O interstitial in amorphous In-Ga-Zn-O (In:Ga:Zn = 2:3:1); DFT-HSE06 (remark: a learned potential made the glass; not checked against measurements, and a related check on crystals missed); std. dev. of the charge-state transition level ε(0/-2) over sites: 0.21 eV; SD over sites of the (0/-2) CTL above the VBM: 0.22 eV
an O vacancy holding one H in amorphous In-Ga-Sn-Zn oxide (In:Ga:Sn:Zn = 2:1:1:2); DD-PBE0 (remark: a learned potential made the glass; not checked against measurements; some of its traps are shallow in r2SCAN, and may ionise in a larger cell; at some sites another trap is over 1 eV lower); std. dev. of the charge-state transition level ε(+1/-1) over sites: 0.30 eV; site-to-site standard deviation of the +1/-1 thermodynamic transition level, allowing any energy-lowering hop in each charge state: 0.32 eV
V_O in a-In-Ta-O (In:Ta = 5:1); HISS (remark: a learned potential made the glass; not checked against measurements; single trapped electrons weren't searched, and may be lower in hybrids; some of its traps are shallow in r2SCAN, and may ionise in a larger cell; at some sites another trap is over 1 eV lower); std. dev. of the charge-state transition level ε(+2/0) over sites: 0.64 eV; site-to-site standard deviation of the +2/0 thermodynamic transition level, allowing any energy-lowering hop in each charge state: 0.66 eV
N on O's site in amorphous Ga-Zn oxide (Ga:Zn = 1:2); DFT-HSE06 (remark: a learned potential made the glass; not checked against measurements, and a related check on crystals missed; a single hole may be bound too weakly); std. dev. of the charge-state transition level ε(+1/0) over sites: 0.42 eV; std. dev. of the charge-state transition level ε(0/-1) over sites: 0.33 eV; SD over sites of the (+1/0) CTL above the VBM: 0.43 eV; SD over sites of the (0/-1) CTL above the VBM: 0.36 eV
V_O+H complex in a-InScO with In:Sc = 5:1; DFT-r2SCAN (remark: a learned potential made the glass; not checked against measurements; the RPA puts such levels lower in energy; some of its traps are shallow in r2SCAN, and may ionise in a larger cell; leaves out sites that trap nothing; at some sites another trap is over 1 eV lower); std. dev. of the charge-state transition level ε(+1/-1) over sites: 0.38 eV; site-to-site standard deviation of the +1/-1 thermodynamic transition level, allowing any energy-lowering hop in each charge state: 0.11 eV
Cl_O defect in amorphous InGaZnO4; DFT-r2SCAN (remark: a learned potential made the glass; not checked against measurements; some of its traps are shallow in r2SCAN, and may ionise in a larger cell); std. dev. of the charge-state transition level ε(+1/-1) over sites: 0.46 eV
one F atom replacing one O atom in amorphous Ga-Zn oxide (Ga:Zn atomic ratio 1:1); HSE06 (relaxed in HSE06) (remark: a learned potential made the glass; not checked against measurements; some of its traps are shallow in r2SCAN, and may ionise in a larger cell); std. dev. of the charge-state transition level ε(+1/-1) over sites: 0.22 eV
interstitial H in amorphous In-Ge oxide (In:Ge = 5:1); DFT-HSE06 (remark: a learned potential made the glass; not checked against measurements; the RPA puts such levels lower in energy); σ[ε(+1/-1)] over sites (q = -1: hydride only): 0.19 eV
one N atom replacing one O atom in amorphous Ga-Zn oxide (Ga:Zn atomic ratio 5:1); HSE06 (relaxed in HSE06) (remark: a learned potential made the glass; not checked against measurements, and a related check on crystals missed); std. dev. of the charge-state transition level ε(+1/-1) over sites: 0.27 eV; std. dev. of the charge-state transition level ε(+1/0) over sites: 0.47 eV; std. dev. of the charge-state transition level ε(0/-1) over sites: 0.23 eV; SD over sites of the (+1/-1) CTL above the VBM: 0.30 eV; SD over sites of the (+1/0) CTL above the VBM: 0.47 eV; SD over sites of the (0/-1) CTL above the VBM: 0.28 eV
interstitial H in amorphous In-Y oxide (In:Y = 5:1); DFT-HSE06 (remark: a learned potential made the glass; not checked against measurements; the RPA puts such levels lower in energy); σ[ε(+1/-1)] over sites (q = -1: hydride only): 0.26 eV
O vacancy in amorphous Ga–Sn–Zn–O with a cation ratio Ga:Sn:Zn of 1:2:4; DFT-HSE06 (remark: a learned potential made the glass; not checked against measurements; the RPA puts such levels lower in energy; some of its traps are shallow in r2SCAN, and may ionise in a larger cell); std. dev. of the charge-state transition level ε(+2/0) over sites: 0.55 eV; site-to-site standard deviation of the +2/0 thermodynamic transition level, allowing any energy-lowering hop in each charge state: 0.43 eV; site-to-site standard deviation of the ε(+2/0) charge-transition level, both charge states at the same site: 0.30 eV
V_O in a-In-La-O (In:La = 5:1); DFT-r2SCAN (remark: a learned potential made the glass; not checked against measurements; the RPA puts such levels lower in energy; some of its traps are shallow in r2SCAN, and may ionise in a larger cell; at some sites another trap is over 1 eV lower); std. dev. of the charge-state transition level ε(+2/0) over sites: 0.44 eV; site-to-site standard deviation of the +2/0 thermodynamic transition level, allowing any energy-lowering hop in each charge state: 0.45 eV; site-to-site standard deviation of the ε(+2/0) charge-transition level, both charge states at the same site: 0.50 eV
one Cl atom replacing one O atom in amorphous In-Ga oxide (In:Ga atomic ratio 1:5); DD-PBE0 (remark: a learned potential made the glass; not checked against measurements; some of its traps are shallow in r2SCAN, and may ionise in a larger cell); std. dev. of the charge-state transition level ε(+1/-1) over sites: 0.34 eV